Simulation summary

gaseous GeF2(OH), name: difluoro(hydroxo)germanium; binary-encounter-Bethe (BEB) theory on G0W0 levels//ωB97X-D3(BJ) (remark: not checked against measurements); electron energy at the peak of the ionization cross section 99 eV
gaseous C2F, name: fluoroethynyl radical; binary-encounter-Bethe (BEB) theory on G0W0 levels//ωB97X-D3(BJ) (remark: not checked against measurements); electron energy at the peak of the ionization cross section 88 eV
gaseous Zn(CH2Ph)Cl, name: (benzyl)chlorozinc; binary-encounter-Bethe (BEB) theory on G0W0 levels//ωB97X-D3(BJ) (remark: not checked against measurements); electron energy at the peak of the ionization cross section 74 eV
gaseous AlH(OMe)2, name: hydridodimethoxoaluminium; binary-encounter-Bethe (BEB) theory on G0W0 levels//ωB97X-D3(BJ) (remark: not checked against measurements); electron energy at the peak of the ionization cross section 78 eV
gaseous SiMe3(NiPr2), name: (diisopropylamino)trimethylsilane; binary-encounter-Bethe (BEB) theory on G0W0 levels//ωB97X-D3(BJ) (remark: not checked against measurements); electron energy at the peak of the ionization cross section 71 eV
gaseous SnCl2(C2H4), name: dichloro(ethylene)tin; binary-encounter-Bethe (BEB) theory on G0W0 levels//ωB97X-D3(BJ) (remark: not checked against measurements); electron energy at the peak of the ionization cross section 64 eV
gaseous P(OH)(OiPr)2, name: hydroxydiisopropoxyphosphine; binary-encounter-Bethe (BEB) theory on G0W0 levels//ωB97X-D3(BJ) (remark: not checked against measurements); electron energy at the peak of the ionization cross section 78 eV
gaseous ZnH(NiPr2), name: (diisopropylamido)hydridozinc; binary-encounter-Bethe (BEB) theory on G0W0 levels//ωB97X-D3(BJ) (remark: not checked against measurements); electron energy at the peak of the ionization cross section 77 eV
gaseous P(SH), name: (sulfanyl)phosphorus; binary-encounter-Bethe (BEB) theory on G0W0 levels//ωB97X-D3(BJ) (remark: not checked against measurements; a ground state's spin is unsure); electron energy at the peak of the ionization cross section 57 eV
gaseous PH2(NCO), name: (isocyanato)phosphine; binary-encounter-Bethe (BEB) theory on G0W0 levels//ωB97X-D3(BJ) (remark: not checked against measurements); electron energy at the peak of the ionization cross section 78 eV
gaseous SbBr2(NH2), name: amidodibromoantimony; binary-encounter-Bethe (BEB) theory on G0W0 levels//ωB97X-D3(BJ) (remark: not checked against measurements); electron energy at the peak of the ionization cross section 61 eV
gaseous SnMeEt, name: ethyl(methyl)tin; binary-encounter-Bethe (BEB) theory on G0W0 levels//ωB97X-D3(BJ) (remark: not checked against measurements); electron energy at the peak of the ionization cross section 62 eV
gaseous BCl2(NiPr2), name: dichloro(diisopropylamino)borane; binary-encounter-Bethe (BEB) theory on Hartree-Fock orbitals with an ωB97M-V threshold (remark: not checked against measurements); electron energy at the peak of the ionization cross section 76 eV
gaseous Zn(OH)(iPr-amd), name: (N,N'-diisopropylacetamidinato)(hydroxo)zinc; binary-encounter-Bethe (BEB) theory on G0W0 levels//ωB97X-D3(BJ) (remark: not checked against measurements); electron energy at the peak of the ionization cross section 80 eV
gaseous GeMe3(OMe), name: methoxytrimethylgermane; binary-encounter-Bethe (BEB) theory on G0W0 levels//ωB97X-D3(BJ) (remark: not checked against measurements); electron energy at the peak of the ionization cross section 73 eV
gaseous Si(SiH3)F3, name: trifluoro(silyl)silane; binary-encounter-Bethe (BEB) theory on G0W0 levels//ωB97X-D3(BJ) (remark: not checked against measurements); electron energy at the peak of the ionization cross section 88 eV
gaseous AlBr, name: aluminium monobromide; binary-encounter-Bethe (BEB) theory on G0W0 levels//ωB97X-D3(BJ) (remark: not checked against measurements); electron energy at the peak of the ionization cross section 52 eV
gaseous SiH3(SMe), name: (methanethiolato)silane; binary-encounter-Bethe (BEB) theory on G0W0 levels//ωB97X-D3(BJ) (remark: not checked against measurements); electron energy at the peak of the ionization cross section 62 eV
gaseous AlCl2(NHtBu), name: (tert-butylamido)dichloroaluminium; binary-encounter-Bethe (BEB) theory on G0W0 levels//ωB97X-D3(BJ) (remark: not checked against measurements); electron energy at the peak of the ionization cross section 71 eV
gaseous BMe2(OtBu), name: (tert-butoxy)dimethylborane; binary-encounter-Bethe (BEB) theory on G0W0 levels//ωB97X-D3(BJ) (remark: not checked against measurements); electron energy at the peak of the ionization cross section 75 eV
gaseous Zn(dmae)2, name: bis(2-dimethylaminoethoxo)zinc; binary-encounter-Bethe (BEB) theory on G0W0 levels//ωB97X-D3(BJ) (remark: not checked against measurements); electron energy at the peak of the ionization cross section 84 eV
gaseous Al(CH2SiMe3)Cl2, name: dichloro(trimethylsilylmethyl)aluminium; binary-encounter-Bethe (BEB) theory on G0W0 levels//ωB97X-D3(BJ) (remark: not checked against measurements); electron energy at the peak of the ionization cross section 68 eV
gaseous InCl2(OtBu), name: (tert-butoxo)dichloroindium; binary-encounter-Bethe (BEB) theory on G0W0 levels//ωB97X-D3(BJ) (remark: not checked against measurements); electron energy at the peak of the ionization cross section 76 eV
gaseous GaMe2(StBu), name: (tert-butanethiolato)dimethylgallium; binary-encounter-Bethe (BEB) theory on G0W0 levels//ωB97X-D3(BJ) (remark: not checked against measurements); electron energy at the peak of the ionization cross section 70 eV
gaseous SbH(NHMe)2, name: hydridobis(methylamido)antimony; binary-encounter-Bethe (BEB) theory on G0W0 levels//ωB97X-D3(BJ) (remark: not checked against measurements); electron energy at the peak of the ionization cross section 68 eV
gaseous BH2(NH2), name: aminoborane; binary-encounter-Bethe (BEB) theory on G0W0 levels//ωB97X-D3(BJ) (remark: not checked against measurements); electron energy at the peak of the ionization cross section 74 eV
gaseous PMe2(NEtMe), name: (ethylmethylamino)dimethylphosphine; binary-encounter-Bethe (BEB) theory on G0W0 levels//ωB97X-D3(BJ) (remark: not checked against measurements); electron energy at the peak of the ionization cross section 70 eV
gaseous c-C4H2F4, name: 3,3,4,4-tetrafluorocyclobutene; binary-encounter-Bethe (BEB) theory on G0W0 levels//ωB97X-D3(BJ) (remark: not checked against measurements); electron energy at the peak of the ionization cross section 104 eV
gaseous TeH(NEt2), name: (diethylamido)hydridotellurium; binary-encounter-Bethe (BEB) theory on Hartree-Fock orbitals with an ωB97M-V threshold (remark: not checked against measurements); electron energy at the peak of the ionization cross section 69 eV
gaseous BCl2(NH3), name: amminedichloroboron; binary-encounter-Bethe (BEB) theory on G0W0 levels//ωB97X-D3(BJ) (remark: not checked against measurements); electron energy at the peak of the ionization cross section 66 eV
gaseous AlFBr2, name: dibromofluoroaluminium; binary-encounter-Bethe (BEB) theory on G0W0 levels//ωB97X-D3(BJ) (remark: not checked against measurements); electron energy at the peak of the ionization cross section 68 eV
gaseous AlMe2(OSiMe3), name: dimethyl(trimethylsiloxo)aluminium; binary-encounter-Bethe (BEB) theory on G0W0 levels//ωB97X-D3(BJ) (remark: not checked against measurements); electron energy at the peak of the ionization cross section 70 eV